First-principles data

| formula | symmetry | case | theory | remark | energy barrier for three-dimensional migration [eV] |
|---|---|---|---|---|---|
| Si | Fd-3m | Zr migration by the interstitial mechanism, diamond-cubic, charge +1, unpaired electrons: 3 | r2SCAN meta-GGA | If the spin changes on the way, to 1 unpaired electrons, the barrier in r2SCAN could be as low as 2.15 eV; If the spin changes on the way, to 1 unpaired electrons, the barrier in HSE06 could be as low as 2.20 eV | 2.52 |